Rb2SnTe5 (I4/mcm, no. 140); r2SCAN+rVV10; crystal density 5.28 g/cm3; decomposition energy ΔE_d (compound minus competing phases) -25 meV atom⁻¹; cohesive energy per atom 2.87 eV/atom [lab value: Rb2SnTe5 (tetragonal): density 5.31 g/cm³ (X-ray density)]
Al3RhS6 (R3, no. 146); r²SCAN; crystal density 3.66 g/cm3; decomposition energy ΔE_d (compound minus competing phases) 49 meV atom⁻¹; cohesive energy per atom 4.43 eV/atom
AlLa3O (Pm-3m, no. 221); r²SCAN; crystal density 5.97 g/cm3; decomposition energy ΔE_d (compound minus competing phases) -32 meV atom⁻¹; cohesive energy per atom 5.10 eV/atom; N(E_F) 0.48 per eV per atom
V2W3Hg (P4/nmm); r²SCAN; crystal density 14.77 g/cm3; decomposition energy ΔE_d (compound minus competing phases) 106 meV atom⁻¹; cohesive energy per atom 5.59 eV/atom; N(E_F) 0.56 per eV per atom
GaIr2O6 (Cmmm); r²SCAN; crystal density 9.70 g/cm3; decomposition energy ΔE_d (compound minus competing phases) 16 meV atom⁻¹; cohesive energy per atom 4.99 eV/atom; N(E_F) 0.25 per eV per atom
AlO6PbSrTa (F-43m, no. 216); r²SCAN; crystal density 8.32 g/cm3; decomposition energy ΔE_d (compound minus competing phases) 23 meV atom⁻¹; cohesive energy per atom 6.22 eV/atom
Hf4Nb4Sb4Si8Te4Tl (Cmmm, no. 65); r²SCAN; crystal density 7.71 g/cm3; decomposition energy ΔE_d (compound minus competing phases) 38 meV atom⁻¹; cohesive energy per atom 4.99 eV/atom; N(E_F) 0.21 per eV per atom
Al5Co3O12 (R3, no. 146); r²SCAN; crystal density 4.92 g/cm3; decomposition energy ΔE_d (compound minus competing phases) 19 meV atom⁻¹; cohesive energy per atom 5.86 eV/atom
Cd2Na3O6Sb (C2/m, no. 12); r²SCAN; crystal density 5.64 g/cm3; decomposition energy ΔE_d (compound minus competing phases) -34 meV atom⁻¹; cohesive energy per atom 3.75 eV/atom
B12Hg4Sc7 (P-3m1, no. 164); r²SCAN; crystal density 7.10 g/cm3; decomposition energy ΔE_d (compound minus competing phases) 26 meV atom⁻¹; cohesive energy per atom 5.26 eV/atom; N(E_F) 0.35 per eV per atom
Ir2LaSi (I41/amd, no. 141); r²SCAN; crystal density 12.07 g/cm3; decomposition energy ΔE_d (compound minus competing phases) -80 meV atom⁻¹; cohesive energy per atom 6.78 eV/atom; N(E_F) 0.34 per eV per atom
MoN2Ti (P-6m2, no. 187); r²SCAN; crystal density 7.26 g/cm3; cohesive energy per atom 6.14 eV/atom; N(E_F) 0.257 per eV per atom
O4TeZn (P2/c, no. 13); GGA-PBEsol; crystal density 6.36 g/cm3; decomposition energy ΔE_d (compound minus competing phases) -18 meV atom⁻¹
delafossite CuLaO2; optB86b-vdW; crystal density 5.40 g/cm3; decomposition energy ΔE_d (compound minus competing phases) 30 meV atom⁻¹
CsHf6N12Zr3 (P31m, no. 157); GGA-PBEsol; crystal density 7.89 g/cm3; decomposition energy ΔE_d (compound minus competing phases) 47 meV atom⁻¹; N(E_F) 0.23 per eV per atom
In8As7PS32 (P-4); r2SCAN+rVV10; crystal density 3.44 g/cm3; decomposition energy ΔE_d (compound minus competing phases) 74 meV atom⁻¹; cohesive energy per atom 3.34 eV/atom